amorphous Ga-Zn-O with Ga:Zn = 1:5, O atom (bonded to 1 Ga and 3 Zn; to 1 Ga and 2 Zn without the defect; 3.48 Å from the defect) at interstitial H (charge +1; as a hydroxyl; nearest metals Zn at 2.4 Å, Zn at 2.5 Å, Zn at 2.6 Å, Zn at 2.6 Å and Ga at 2.8 Å); DFT (r2SCAN) (remark: not checked against measurements; a learned potential made the glass; without the cell's charged background, about 0.2 eV higher per unit of positive charge; with the core hole its sign may differ); initial-state ΔBE(O 1s) vs. the O mean in the defect-free film: 0.47 eV; ΔE_B(O 1s, initial state) with respect to the same site in the defect-free cell: 0.56 eV
hydrogen loss from adsorbed SiH2CH3 (SiH2CH3* → SiHCH3* + H*) on the Ni/Si-terminated NiSi(010) slab with bulk axes b < a < c; r²SCAN+rVV10//rev-vdW-DF2 (remark: not checked against measurements; a bond is so stretched that an adsorbate may be little more than its pieces); reaction energy E_rxn, non-interacting separate adsorbates: -0.67 eV
V-doped SnO2 (P42/mnm, 4.17% of Sn sites substituted, 1.1×10²¹ cm⁻³), periodic dopants in charge state q = 0, undoped lattice parameters from r2SCAN; DFT (r2SCAN) (remark: not checked against measurements); mean lattice strain Δa/a on cell relaxation: -0.262 %; eigenstrain along the c axis: -0.235 %; in-plane lattice strain (⊥ c) on relaxing the cell: -0.275 %; solute lattice expansion coefficient (linear strain per solute number density): -2.28 Å3; computed bandgap variation arising from impurity-induced lattice strain alone: 0.090 eV
vapor-phase conversion of SiH2ClCH3 and AlH3 into SiH3Cl and AlH2(CH3) by exchange of ligands; PW6B95-D3(BJ)//ωB97X-D3(BJ) (remark: not checked against measurements); ΔH_rxn at 298 K: 6.9 kJ mol⁻¹
amorphous Ga-Zn-O with Ga:Zn = 1:1, Zn atom (bonded to 5 O; 3.00 Å from the defect) at interstitial H (charge -1; as H on metal; nearest metals Ga at 1.6 Å, Ga at 2.5 Å, Zn at 2.7 Å, Ga at 2.8 Å and Zn at 3.0 Å); LAK on r²SCAN geometries (remark: such values missed their lab check; a learned potential made the glass; usually not the lowest form at this charge; includes a lasting rearrangement of the glass); ⁶⁷Zn quadrupolar coupling constant C_Q: -19.0 MHz
ALD cycle of NiCp(NO) then H2O depositing Ni thermally on Ni(111), doses: 10 Pa for 2 s then 100 Pa for 10 s, with 5 s purges; a mean-field microkinetic model on r²SCAN+rVV10//rev-vdW-DF2 (worse than guessing on published processes) (remark: this model missed its lab check; the model has no sink for the precursor's carbon, so any that stays limits growth; no sign that the precursor is stable); ALD window upper limit (scan range 50–400 °C): 400 °C
Ru_Se defect in a free-standing 2H-MoSe2 monolayer; r²SCAN+rVV10 (remark: a lower bound, as the guest's own compounds aren't counted; not checked against measurements); defect formation energy in the neutral charge state, Mo-rich limit, hcp Ru reference: 3.58 eV; defect formation energy in the neutral charge state, Se-rich limit, hcp Ru reference: 4.61 eV
β-Si3N4(0001) (Cl: 6.0 nm⁻², NH: 6.0 nm⁻²), etch step (*N)2(*NH)SiCl + H2O(g) → (*N)(*NH)SiCl(OH) + *NH (H2O breaking the Si-N back bond (to *N)), 1.50 nm² slab model; r²SCAN+rVV10; d(Si–O) of the new bond in the product: 1.66 Å; d(N–H) of the new bond in the product: 1.02 Å
dissociation of Al(CH3)3* into Al(CH3)2* and CH3* on the Al-terminated Al3Ta(110) slab precovered by N(CH3)2 at 3.6 per nm², lateral cell area: 1.4 nm²; harmonic transition-state theory on rev-vdW-DF2 (remark: this method missed its lab check on clean surfaces' barriers; the layer rearranges into a higher form than its reference, and a lower one may exist; the saddle has no imaginary mode on a rigid slab; the barrier may be too low, as DFT didn't follow the whole path; the saddle is mainly another motion than the bond's breaking); log10 of the reverse reaction rate per site in s⁻¹ at unit coverages and 300 °C: 4.2
Ti diffusion along the coincidence interface of Cu(111) with β-Si3N4(0001), matched at 9:1 surface cells, rotated by 0°, Si3N4 strained by -0.3% and -0.3%; DFT (r2SCAN) (remark: this method missed its lab check; an idealized interface); migration barrier of the Ti_Cu–V_Cu complex in the [-101] direction: 1.41 eV; migration barrier of the Ti_Cu–V_Cu complex in the [1-21] direction: 1.41 eV
ordered Mg0.5Zn0.5Se (P-4m2, no. 115), Sb_Se, ordered alloy; r²SCAN+rVV10 with HSE06 band edges (remark: such peaks were too low in GaN; this method missed its lab check on levels); emission peak energy for radiative hole capture in charge state -1: 1.19 eV
wurtzite GaN (P63mc), Al on Ga's site next to interstitial N, charge +3; DFT (r2SCAN); Bader effective charge of an individual N atom at a distance of 1.0 Å from the defect center: -0.24 e; mean QTAIM charge q(N) of 3 atoms 2.0 Å from the centre of the defect: -1.76 e; Bader effective charge of an individual N atom at a distance of 2.1 Å from the defect center: -0.25 e; Bader effective charge of an individual N atom at a distance of 3.2 Å from the defect center: -1.76 e; mean QTAIM charge q(Ga) of 3 atoms 3.2 Å from the centre of the defect: 1.64 e; mean QTAIM charge q(Ga) of 3 atoms 3.4 Å from the centre of the defect: 1.61 e